Computed values

At the transition-state theory on rev-vdW-DF2//r²SCAN+rVV10 level, the reaction C6H4N3* + H2O → benzotriazole + OH* at a full inhibitor layer of benzotriazole (bound by benzotriazole + NH2* → C6H4N3* + NH3; 3.4 per nm²) on amorphous Si<sub>3</sub>N<sub>4</sub> film surface with NH<sub>2</sub> and NH site densities of 4.3 and 4.3 nm⁻², respectively (1.16 nm² surface unit cell, gas-phase pressure of 10 Pa) (remark: r2SCAN+rVV10 missed its lab check on layers' densities and losses; its edge-sharing tetrahedra may be unusually reactive; one patch of a glass that a learned potential made; the saddle covers only part of the step; the slab has a lower form; the top comes before the co-reactant splits) shows an Arrhenius activation energy for reaction from the adsorbed state (250 °C) of 1.69 eV, a log10(k/s⁻¹) from the adsorbed state at 250 °C of -5.1, a lg(k<sub>rev</sub>/s⁻¹), T = 250 °C of -5.4 and a log10 of the reactive sticking coefficient at 250 °C of -16.4.
At the rev-vdW-DF2 level, OH adsorbed on Rh(111) precovered with 6.0 CH3C per nm² (1.01 nm² cell) (remark: this method missed its lab check on clean surfaces) shows an energy of formation from H<sub>2</sub>O(g) and H<sub>2</sub>(g) of 0.17 eV and a change in adsorption energy relative to the clean surface (positive = weaker binding) of 0.19 eV.
According to DD-RSH-CAM, Pb on W's site in 2H-WSe2 in P63/mmc has a r<sub>min</sub>(Pb–Se), charge state q = -2 of 2.69 Å and an off-centre displacement of the Pb atom at charge -2 of 0.22 Å.
According to a collision-limit estimate on PBE0-D3(BJ), the gas-phase reaction BCl3(thf) → BCl3 + THF (thf: tetrahydrofuran) (remark: not checked against measurements; at the collision or kT/h limit) has a log10 of an upper bound on the high-pressure rate constant in s⁻¹ at 400 °C of 13.1.
At the PBE0-D3(BJ) level, the gas-phase reaction RhCp(vtms)(CO) → RhCp(vtms) + CO (vtms: vinyltrimethylsilane) shows an initial-state Rh-C bond length for the ligand that is lost of 1.821 Å, a total Mayer-Wiberg bond order to the leaving ligand of 1.09, a reciprocal of the compliance constant of the bond that breaks of 347 N/m, a total Bader charge of the departing ligand in the reactant complex of -0.16 e and an electronic bond dissociation energy without fragment relaxation of 255 kJ/mol.
At the ωB97M-V/C-PCM//B3LYP-D4 with no outer waters level, the aqueous-phase ligand exchange [Zn(C<sub>3</sub>H<sub>2</sub>O<sub>4</sub>)(H<sub>2</sub>O)<sub>4</sub>] + C<sub>3</sub>H<sub>2</sub>O<sub>4</sub>²⁻ → [Zn(C<sub>3</sub>H<sub>2</sub>O<sub>4</sub>)<sub>2</sub>(H<sub>2</sub>O)]²⁻ + 3 H<sub>2</sub>O (ligand, in any protonation state: malonate) (remark: the same calculation in ωB97M-V/SMD missed its lab check) shows a common logarithm of the equilibrium binding constant at 25 °C of 15.6.
According to PBE0-D3(BJ) on r²SCAN+rVV10 geometries, one H2O molecule in amorphous ZrO<sub>2</sub> network (lowest-energy site in one cell, centered 1.95 Å from the nearest atom of the pristine glass, shortest contact H–O 1.36 Å) (remark: not checked against measurements; a learned potential made the glass; bonds of the glass change; for the intact gas, which may also react with the glass) has an energy of solution from the gas phase (negative if energetically favourable) of -0.40 eV.
According to HSE06, Be on Al's site next to a vacancy of Al in wurtzite AlN in P63mc (net spin 0 μB at charge -2 and 1 μB at charge -3) (remark: the spin is unsure; may be a broken-symmetry spin state; the pair isn't bound at some charges; such barriers missed their lab check, and real ones can be far lower) has a classical electron trapping barrier from configuration-coordinate potential energy curves, defect charge -2 before capture of 2.39 eV, a Marcus activation energy for electron capture by the defect in charge state -2 of 1.35 eV and a Marcus hole-capture barrier, q = -3 of 1.41 eV.
According to optB88-vdW//rev-vdW-DF2, the SiF<sub>2</sub>(CH<sub>3</sub>)<sub>2</sub>/Ru(0001) adsorption system (remark: the same calculation in rev-vdW-DF2 missed its lab check) has an adsorption energy ΔE<sub>ads</sub> (exothermic negative) of -0.50 eV and a formation energy relative to CH<sub>4</sub>(g), SiH<sub>4</sub>(g), HF(g) and H<sub>2</sub>(g) of -2.94 eV.
At the optB88-vdW//rev-vdW-DF2 level, the Si-terminated RhSi(011) surface (MnP type, axes b < a < c) with adsorbed F atoms (cell cross-section 1.58 nm^2) (remark: not checked against measurements; the surface itself rearranges; lies above a mixture of thinner and denser layers in rev-vdW-DF2; may be far too high, as forms that rebuild the surface were set aside) shows an average formation energy per adsorbate with respect to F<sub>2</sub> gas, 10.1 adsorbates/nm² of -3.76 eV.
At the r²SCAN ΔSCF on r²SCAN+rVV10 geometries level, a C atom (bonded to H, C and N; one of 2 alike) of intact adsorbed imidazole on 2×1-reconstructed Si(100) slab with both atoms of every dimer singly Cl-terminated (surface coverage 0.85 nm⁻²) (remark: a bond of the surface opens; less sure, as electrons probably drifted into a level that the hole pulls down) shows an E<sub>B</sub>(C 1s) (adsorbate-free surface E<sub>vac</sub> = 0, calibrated to one experimental line) of 291.79 eV.
According to HSE06 ΔSCF on r²SCAN+rVV10 geometries, a Cl atom (in Cl3Si; bonded to Si; one of 3 alike) of reacted SiCl4 (split into Cl3Si (on Ge) and Cl (on Ge)) on pristine p(2×2)-reconstructed Ge(100) with buckled dimers (surface coverage 0.78 nm⁻²) (remark: not checked against measurements; other products may be lower) has a ΔBE(Cl 2p3/2) vs. Cl bonded to Si in SiCl<sub>4</sub>(g) of -2.20 eV.
At the HSE06 on r²SCAN geometries level, an O atom (neighbours Ga at 1.87 Å (which has 3 O), Ga at 2.05 Å (5 O), Zn at 2.11 Å (4 O), Ga at 2.16 Å (5 O); 2.61 Å from the defect) at an O vacancy (charge +1; the missing O was bonded to 2 Ga and 1 Zn; nearest metals Ga at 1.5 Å, Zn at 2.3 Å, Ga at 2.4 Å, Ga at 3.0 Å and Zn at 3.5 Å) in amorphous Ga-Zn oxide (Ga:Zn = 5:1) (remark: not checked against measurements; a learned potential made the glass; this form is never the stable one in HSE06) shows an isotropic ¹⁷O hyperfine constant a<sub>iso</sub> of -46.7 MHz, a principal value of A(¹⁷O) with the smallest magnitude of -34.2 MHz, an intermediate-magnitude ¹⁷O A-tensor principal component of -34.5 MHz and a principal ¹⁷O hyperfine coupling constant of largest magnitude of -71.4 MHz.
According to CCSD(T)//ωB97X-D3(BJ), the gas-phase dissociative electron attachment e⁻ + Si(O)Me2 → Si(O)Me + CH3⁻ (remark: not checked against measurements) has a thermodynamic threshold energy at 0 K of 3.56 eV.
At the ωB97M-V//r²SCAN+rVV10 level, trimethylaluminium adsorbed on a full inhibitor layer of (dimethylamino)trimethylsilane (bound by SiMe3(NMe2) + H* → SiC3H9* + C2H7N; 2.7 per nm²) on amorphous Al<sub>2</sub>O<sub>3</sub> film surface with an areal OH density of 7.2/nm² (simulation cell cross-section 1.11 nm²) (remark: not checked against measurements; one patch of a glass that a learned potential made; the slab has a lower form) shows an energy of molecular adsorption, with negative values meaning bound of -1.03 eV.
According to HSE06, B2 TiBe (DFT-r2SCAN optimised crystal structure) (remark: it may really have a gap in this method) has a Sharvin conductance per unit area through the (001) plane of 0.235 ×10¹⁵ S/m², a Sharvin conductance per unit area through the (110) plane of 0.236 ×10¹⁵ S/m² and a Sharvin conductance per unit area through the (111) plane of 0.237 ×10¹⁵ S/m².
According to DD-RSH-CAM, the point defect Al<sub>i</sub> in zinc-blende ZnSe in F-43m, cubic (remark: the guest may have taken a host atom's site; this charge state isn't settled) has a r<sub>min</sub>(Al–Se), charge state q = +2 of 2.43 Å and a r<sub>min</sub>(Al–Zn), charge state q = +1 of 2.41 Å.
According to r²SCAN+rVV10, polar orthorhombic (Pca21) ZrO2 with Sr on 3.12% of the cation sites and compensating vacancies on 1.56% of the O sites (stress-free, one quasi-random Zr31SrO63 cell, uniform polarization reversal with the polar and spacer layers swapping roles) (remark: this method missed its lab check; real films switch at far lower fields) has an intrinsic E<sub>c</sub> from the steepest slope of the path (forward) of 8.7 MV/cm and an intrinsic E<sub>c</sub> from the steepest slope of the path (backward) of 7.2 MV/cm.
At the PBEsol level, the clean m-HfO<sub>2</sub>(-111) surface with an adsorbed W_3 cluster (without surface reaction) (remark: the same calculation in r2SCAN+rVV10 missed its lab check; rests on an intact structure that is metastable against reacting with the surface; the flat form isn't level) shows an energy of the heaped or upright form less the flat-lying form of 0.28 eV.
At the B2GP-PLYP-D3(BJ)//ωB97X-D3(BJ) level, the reaction AlCl3(OH2)(g) → AlCl3(g) + H2O(g) (remark: not checked against measurements) shows a bond dissociation energy (BDE) at 0 K of 1.11 eV.
At the r²SCAN+rVV10//rev-vdW-DF2 level, the reaction TaCl5* + SiI3* → TaCl4* + SiClI3* on Si-terminated TaSi2(10-12) (remark: the same calculation in rev-vdW-DF2 missed its lab check; further bonds break past the saddle) shows an activation barrier with respect to the separately adsorbed reactants of 1.04 eV.
According to r²SCAN+rVV10, a single H atom adsorbed on free-standing pentagonal PdSe<sub>2</sub> monolayer (remark: not checked against measurements) has a binding energy of the free neutral atom to the sheet (positive if bound) of 1.35 eV.
At the BEEF-vdW on rescaled rev-vdW-DF2 geometries level, Pt in place of one Mo atom in the top plane of the Mo(111) surface (remark: the same calculation in rev-vdW-DF2 missed its lab check on pure metals) shows a Pt-for-Mo substitution energy vs. solid platinum and molybdenum of -1.01 eV and a ΔE<sub>seg</sub> (this site minus the equivalent site at 5.2 Å depth) of -1.57 eV.
According to ωB97M-V//ωB97X-D3(BJ), the gas-phase dissociative ionization e⁻ + MoO2Me → MoO2⁺ + CH3 + 2 e⁻ (remark: not checked against measurements) has a thermodynamic threshold energy at 0 K of 11.63 eV.
According to HSE06, N on O's site in wurtzite ZnO in P63mc (charge -1) has a d(N–Zn) for the 3 closest Zn atoms of 1.91 Å, a k<sub>stretch</sub>(N–Zn) for the 3 nearest Zn atoms of 10.6 eV/Å², a N–Zn distance (4th nearest Zn atom) of 1.92 Å and a spring constant along the line from nitrogen to the 4th closest zinc atom of 10.0 eV/Å².
According to a collision-limit estimate on r²SCAN-D4//PBE0-D3(BJ), the gas-phase reaction ScEtCl2 → ScCl2 + Et (remark: not checked against measurements) has a log10 of an upper bound on the high-pressure rate constant in s⁻¹ at 200 °C of -10.2, a log10 of an upper bound on the high-pressure rate constant in s⁻¹ at 300 °C of -5.0 and a log10 of an upper bound on the high-pressure rate constant in s⁻¹ at 400 °C of -1.5.
At the HSE06 on r²SCAN geometries level, an O atom (bonded to 1 Ga and 3 Zn; 3.43 Å from the defect) at an O vacancy (charge +2; the missing O was bonded to 1 Ga and 2 Zn; nearest metals Zn at 2.2 Å, Ga at 2.5 Å, Zn at 2.8 Å, Ga at 3.1 Å and Ga at 3.5 Å) in amorphous form of InGaZnO<sub>4</sub> (remark: such values missed their lab check; a learned potential made the glass) shows an oxygen-17 quadrupolar coupling C_Q of -2.38 MHz.
According to r²SCAN+rVV10, an F atom (bonded to C; one of 6 alike) of intact adsorbed hexafluoroacetylacetone (enol) on Ir(111) surface with a 1/4 ML (2×2) oxygen overlayer in fcc hollow sites (surface coverage 0.98 nm⁻²) (remark: a bond of the surface opens) has a F–C bond length of 1.35 Å and a height along the surface normal, measured from the adsorbate-free slab's topmost heavy atom of 2.0 Å.
At the HSE06+rVV10 on r²SCAN+rVV10 geometries level, one Rh adatom on free-standing monolayer 1H-MoS<sub>2</sub> with a 21.8° pentagon-heptagon tilt boundary containing S-S bonds (adatom at its adsorption site, supercell with 120 sheet atoms) (remark: the cell has a second, opposite boundary) shows an ε<sub>HOMO</sub> relative to E<sub>vac</sub> on the atom's side of -5.80 eV and a lowest unoccupied molecular orbital (LUMO) energy with respect to the vacuum on the atom's side of the sheet of -5.42 eV.
At the PBEsol level, TiO<sub>2</sub>:Ga,H (rutile, 1 Ga_Ti + 1 H_i in 16 f.u.) (lowest-energy configuration found, relaxed to zero stress, space group P1, parent rutile axes with a ≤ b) (remark: not checked against measurements; the rutile cell can't hold a distortion that may lower it; the cell is polar, so this may be a frozen ferroelectric's response; undoped rutile TiO2 comes out much too soft; includes local shifts around the defects) shows a polarization estimated from nominal ionic charges of 3.0 μC/cm2.
According to transition-state theory on r²SCAN+rVV10, the reaction Si-O + HF → Si-F + H-O of one molecule with one Si-O bond in reduced-density amorphous SiO<sub>2</sub> (a single 1.63 Å bond, picked for its low product energy, between the attacked Si (bound to 4 O) and the leaving O (bound to 2 Si, bond angle 160°)) (remark: not checked against measurements; the glass is a bond-switching model; may be several orders of magnitude too high; no tunnelling or back reaction) has a log₁₀ of the elementary-step rate constant in s⁻¹ once the molecule has reached the bond, at 25 °C of -3.5 and a lg r at 25 °C (reaction frequency r per bond in s⁻¹, gas uptake equilibrated at 1 bar) of -3.7.
According to ωB97M(2)//PBE0-D3(BJ), the gas-phase reaction GeMe3(OMe) → GeMe2(OMe) + Me has a bond dissociation enthalpy at 298 K of 340.9 kJ/mol.